Calculated properties

| Formula | System | Functional | Remark | Lattice constant along the metal-oxygen chain axis [Å] | Halogen-bridged lattice constant [Å] | Distance between the top and bottom atomic planes [Å] | Metal-metal distance alternation across the halogen bridges, long minus short [Å] |
|---|---|---|---|---|---|---|---|
| 2D HfOBr2 (monolayer, NbOI2 prototype) | relaxed from a polar start | r2SCAN | not checked against measurements; it has no polar well | 3.937 | 7.723 | 3.77 | 0.000 |
| an NbOI2-type monolayer of HfOI2 | relaxed from a polar start | LDA | not checked against measurements; it has no polar well | 3.935 | 8.002 | 4.12 | 0.003 |